Computed values

| Compound | Symmetry | System | Method | Remark | Average DOS within approximately ±0.2 eV of the Fermi level [states/eV per atom] |
|---|---|---|---|---|---|
| orthorhombic La₅IrGa₂ | Pbam | (100) facet, 11.9 Å slab | r²SCAN | - | 0.961 |
| hexagonal Pt₂Si₃ | P6₃/mmc | - | r²SCAN | - | 0.252 |
| orthorhombic Ga₃NAsSb | Imm2 | (010) facet, 7.8 Å slab | LDA | doubtful: the k-mesh, or the interpolation on it, may be too coarse | 0.166 |
| tetragonal ZrTiSi | P4/nmm | (100) facet, 9.4 Å slab | BEEF-vdW | - | 1.209 |